DFT results

Crystal & Case & Theory & Remark & Adsorption energy before reaction (negative if bound) [eV] & Reaction energy (from the separated reactants to the product) [eV] & Reaction energy (from the separated reactants to the product, at the best site found) [eV] \\
\hline
unpassivated Ag(111) surface & reaction H2 → H* + H* (dissociative adsorption), lateral cell area of 1.15 nm² & rev-vdW-DF2//r2SCAN+rVV10 & not checked against measurements & -0.02 & 0.70 & 0.38 \\